First-principles data

W2As3 (space group No. 12), neutral W vacancy (8-fold site), 30-site supercell
functional: r2SCAN
DOS near EF (about ±0.4 eV): 0.385 states/eV per atom

AlBN2 (space group No. 6), neutral native N interstitial, 32-site supercell
functional: mBJ
calculated largest energy gap near the Fermi level: 1.588 eV
calculated ε(lowest unoccupied) − ε(highest occupied): 1.206 eV

HfZrGe2O8 (space group No. 89)
functional: r2SCAN+rVV10
atomic volume: 10.2 A^3/atom

HfTi3C3N (space group R3m), Nb substituting for Ti (site 2 of 3), 1 in 12
functional: PBEsol
a: 3.098 Å
c lattice constant: 30.09 Å
average of the 6 shortest interatomic distances from the doping site: 2.197 Å
change in cell volume per atom: 0.675 %

Cu3Au-type CdPt3 (111) surface, 4.6 Å thin film
functional: PBEsol
work function φ: 5.14 eV

SnSTe (001) surface (space group No. 216), 5.6 Å thin film
functional: PBEsol
DOS near EF (about ±0.2 eV): 0.381 states/eV per atom

SnSi5C6 (space group No. 156), substitutional Al impurity at the Si site (site 1 of 5), 1/15 substitution
functional: PBE
remark: doubtful
cell spin magnetic moment: 0.072 Bohr magnetons
maximum local spin moment: 0.008 Bohr magnetons

Sb4SeS2Te3 (space group No. 8)
functional: HSE06
remark: doubtful: it includes the strain energy of another functional's geometry
ΔH_mix relative to Sb4Se3Te3 (P-1) and Sb4S3Te3 (P-1): 0.785 meV atom⁻¹

Al4As3Sb (space group Cm), (010) surface, 4.1 Å film
functional: HSE06@PBE
calculated direct gap Eg,dir: 2.675 eV

KInS2 (space group I-42d), (110) surface, 5.1 Å film
functional: HSE06@PBE
electron affinity: 2.06 eV

SiO2 (space group I4/mcm), B substituting for Si, 1 in 8
functional: PBE+D3
cell spin magnetic moment: 1 Bohr magnetons
maximum local spin moment: 0.228 Bohr magnetons

Sb2SeTe2, sheet
functional: PBEsol
remark: doubtful
electron affinity: 4.67 eV